Q: What does r2SCAN on HSE06 geometries give for N on O's site next to N on O's site in monoclinic HfO2 (space group P21/c) (charge +2, spin 1, on the O site with 3 Hf at a mean 2.08 Å and the O site with 3 Hf at a mean 2.08 Å, about C1 symmetry, nucleus: O with 4 Hf at 2.15 to 2.25 Å, 2.84 Å from the atom with the most spin) (remark: the sign means little, as η is near 1)?
A: The ¹⁷O quadrupolar coupling constant C<sub>Q</sub> is -0.72 MHz.

Q: What does r2SCAN on HSE06 geometries give for Mg on Si's site next to P on Si's site in alpha-quartz SiO2 (space group P3221) (charge 0, spin 1/2, about C1 symmetry, nucleus: O with 1 Si at 1.58 Å and 1 Mg at 1.86 Å, 2.81 Å from the atom with the most spin) (remark: HSE06, which gave the structure, may spread the hole too far)?
A: The ¹⁷O quadrupolar coupling constant C<sub>Q</sub> is 3.12 MHz and the site spin magnetisation (Voronoi-cell integration) is 0.196 electrons.

Task: estimate the r2SCAN on HSE06 geometries result for an Al vacancy (V<sub>Al</sub>) in alpha-Al<sub>2</sub>O<sub>3</sub> (charge +1, spin 1, about C1 symmetry, nucleus: O with 3 Al at 1.87 to 1.93 Å, with the most spin, mean of 2 alike) (remark: the state is in doubt).
Answer: ¹⁷O quadrupolar coupling constant C<sub>Q</sub> -11.5 MHz and site spin magnetisation (Voronoi-cell integration) 0.705 electrons